crystal	space group	case	functional	result
trigonal TiSi4TaC6	#156	Si-site Ge (site 1 of 4), 1 in 16	DFT-HSE06	mean density of states in a window of roughly ±0.4 eV centred on EF 0.137 states/eV per atom
BaCaCdAs2	Cmc21	K substituting for Ba, 1 in 6	DFT-r2SCAN	lattice parameter a 4.438 Å; unit-cell edge length b 17.92 Å; c lattice constant 7.154 Å; avg. dopant–NN distance (5 neighbors) 3.397 Å; relative change in volume per atom -0.133 %